HSE06 (partly with r2SCAN force constants) + T-matrix predicts that the point defect Pt_{Si} in 3C-SiC (in the q = +2 charge state) (remark: not checked against measurements; the defect's scattering is probably a little low; a charged defect's resonance can depend on the cell's size; from a small supercell, whose images affect the defect strongly) has a f_res,min from the phonon scattering phase shifts, sharp or broad resonance of 3.4 THz.
r2SCAN predicts that bismuth diffusion via vacancies in Mo2C (Pbcn) (Mo-site substitution plus Mo vacancy, a < c < b cell convention) (remark: this method missed its lab check) has an extrinsic diffusion activation energy (fixed vacancy concentration) of 1.95 eV.
CCSD(T)//ωB97X-D3(BJ) gives the electron-attachment-induced fragmentation of an isolated (MgF2)2 cluster into MgF2⁻ and MgF2 (remark: not checked against measurements) a thermochemical onset at 0 K of 1.91 eV.
r2SCAN+rVV10 gives Ba-doped polar orthorhombic Hf0.75Zr0.25O2 (Pca2₁) with Ba on 6.25% of cation sites and charge-compensating vacancies on 3.12% of O sites (stress-free, Hf23Zr7Ba2O62 SQS supercell, one configuration) an effective coordination number around Ba of 6.7, a mean bond length around Ba of 2.603 Å, an effective coordination number around Hf of 6.6, a mean bond length around Hf of 2.128 Å, an effective coordination number around Zr of 6.3 and a mean bond length around Zr of 2.131 Å.
r2SCAN predicts that the Sn_{Ge}–S_{Ge} complex in Ge (net spin moment: 0 μB for charge +2, 1 μB for charge +1) (remark: depends on the cell's size; this method missed its lab check) has a transition level ε(+/2+) measured from the VBM of 0.07 eV and a transition level ε(+/2+) measured down from the CBM of 0.37 eV.
HSE06-D3(BJ) predicts that the band of the antisymmetric Hf-Cl stretch of Cl bonded to Hf (mixed with the symmetric Hf-N stretch of NH2 bonded to Hf and Si; one mode per cell) at the reacting site after the step N-H* + HfCl4 → N-HfCl3* + HCl on α-cristobalite SiO2(101) with 4.9 NH2 per nm² (1.6 nm² cell) (remark: such values missed their lab check in r2SCAN+rVV10; one of several forms of this termination; the product may have lower forms; less sure, as it couples to atoms that were held) has a harmonic vibrational frequency of 315 cm-1.
r2SCAN+rVV10 predicts that SF6 adsorbed on aminated monoclinic HfO2(001), with 3.8 bridging NH2 and 3.8 bridging OH per nm² (coverage 0.95 per nm², intact) (remark: the surface is metastable, as it has a lower form) has a shortest adsorbate–surface F–Hf distance of 2.96 Å and a largest S-F bond length change, adsorbed minus free molecule of 0.012 Å.
rev-vdW-DF2 gives the reaction CCCHCHO* + O* → CCCHCO* + OH* on the Rh(100) surface a breaking C-H bond distance at the TS of 1.40 Å, a hydrogen-oxygen distance in the activated complex (bond being formed) of 1.18 Å, an absolute value of the transition-state imaginary frequency, frozen slab of 1222 cm-1, a Q_ads^TS (Bader, net) of -1.34 e and a ZPE correction to the forward barrier of -0.12 eV.
LAK with a full core hole on r2SCAN geometries predicts that an O atom (neighbours In at 2.05 Å (which has 6 O), In at 2.10 Å (5 O), In at 2.10 Å (5 O); 2.07 Å from the defect) at an O vacancy (charge +2; the missing O was bonded to 3 In; nearest metals In at 1.8 Å, In at 2.4 Å, In at 2.5 Å, In at 3.2 Å and In at 3.3 Å) in amorphous 10:1:1 indium-gallium-zinc oxide (remark: such values missed their lab check; a learned potential made the glass) has a change in oxygen K-edge X-ray absorption onset energy from that of the same atom without the defect of -0.42 eV and an O K-edge XANES centroid shift (same atom, with defect minus without) of 0.72 eV.
PBEsol gives a single Bi adatom at a densely packed step edge of Ta(110) a step-foot site energy referenced to the terrace of -0.714 eV.
DD-PBE0 on HSE06 geometries gives Hf on In's site next to Zn on In's site in bixbyite In2O3 (Ia-3) (charge +1, spin 1/2, on the In site with 6 O at a mean 2.19 Å and the In site with 6 O at a mean 2.19 Å, about C1 symmetry, nucleus: In with 6 O at 2.12 to 2.26 Å, 2.26 Å from the atom with the most spin) (remark: a lower, rearranged state exists) a ¹¹⁵In nuclear quadrupole coupling constant of 166 MHz and a site spin magnetisation (Voronoi-cell integration) of -0.004 electrons.
HSE06 on r2SCAN geometries gives an extra W atom in amorphous Zr2Al2O7 (charge +5, mean over cells) (remark: not checked against measurements; a learned potential made the glass; a saddle is unconfirmed; a lower path may be missing) a barrier to diffuse 10 Å from its lowest-energy site of 8.05 eV.
transition-state theory on r2SCAN+rVV10 gives the ligand transfer F* + Hacac → acac* + HF, which hands acac to a top Ga atom (originally bonded to 3 N and 3 F) on GaN(0001):F (3 F per 4 top Ga) (A = 1.40 nm² per surface cell) (remark: this method missed its lab check on barriers; a higher saddle may lie on the way; other bonds change too; the barrier may be largely the molecule's release from another site; the polar slab has an unscreened field; the products lie above the transition state) a log10 of the kinetic constant in s⁻¹ for the adsorbed molecule passing over the barrier at 150 °C of 8.0, a log10 of the kinetic constant in s⁻¹ for the adsorbed molecule passing over the barrier at 250 °C of 8.9 and a log10 of the kinetic constant in s⁻¹ for the adsorbed molecule passing over the barrier at 350 °C of 9.5.
optB88-vdW on rev-vdW-DF2 geometries predicts that an ordered monolayer of the carboxylic acid C12H24O3 (R-COOH → RCOO* + ½ H2, R = 11-hydroxyundecyl) on bare Al(111) (4.84 molecules per nm², 1 per cell) (remark: not checked against measurements; noisy by about 0.05 eV) has a Φ_bare of 4.26 eV.
harmonic transition-state theory on optB88-vdW//rev-vdW-DF2 predicts that the surface reaction H2O2(ads) → OOH(ads) + H(ads) on Mo(110) precovered with 2.3 ethylcyclopentadienyl groups per nm² (lateral cell area: 1.75 nm²) (remark: the same calculation in rev-vdW-DF2 missed its lab check on clean surfaces' barriers; an adsorbed state may be short-lived; only an estimate, as no saddle converged; may be too fast, as any rise to the separated fragments isn't counted) has a log₁₀ of the forward rate constant k_f (s⁻¹) at 200 °C of 13.0, a log₁₀ of the forward rate constant k_f (s⁻¹) at 300 °C of 13.1 and a log₁₀ of the forward rate constant k_f (s⁻¹) at 400 °C of 13.1.
LAK on r2SCAN geometries predicts that an O atom (of a hydroxyl; neighbours Ga at 2.10 Å (which has 6 O), In at 2.29 Å (6 O), Zn at 2.32 Å (5 O); H at 0.989 Å; 0.99 Å from the defect) at interstitial H (charge +1; as a hydroxyl; nearest metals Ga at 2.5 Å, Zn at 2.6 Å, Zn at 2.8 Å, In at 2.9 Å and In at 2.9 Å) in amorphous In-Ga-Zn oxide (In:Ga:Zn = 2:3:1) (remark: such values missed their lab check; a learned potential made the glass) has a nuclear quadrupole coupling constant C_Q of ¹⁷O of -5.31 MHz and an asymmetry parameter η of the electric field gradient tensor of 0.31.